Relaxed structures from a DFT study of a free-standing 0.45 nm diameter [100] nanowire of ZrN (Fm-3m); 6 atoms per repeat

They can include metastable forms, forms that only their symmetry keeps from distorting, and reference structures, such as a clean host or a free molecule. Many lattices were held, and may come from another functional.

A wire (3 N and 3 Zr atoms), relaxed in PBEsol:
6
Lattice="4.5823 0 0 0 14.4 0 0 -7.2 12.4708" pbc="T F F"
N 4.483 3.936 4.593
Zr 2.384 4.175 4.79
N 2.301 2.695 6.221
Zr 0.027 2.782 6.222
Zr 2.384 4.127 7.7
N 4.49 3.884 7.886

A wire (3 N and 3 Zr atoms, spin-polarized), relaxed in r2SCAN:
6
Lattice="4.5823 0 0 0 14.4 0 0 -7.2 12.4708" pbc="T F F"
N 4.5 3.933 4.607
Zr 2.375 4.198 4.787
N 2.297 2.689 6.221
Zr 0.021 2.75 6.221
Zr 2.374 4.15 7.702
N 4.502 3.88 7.873
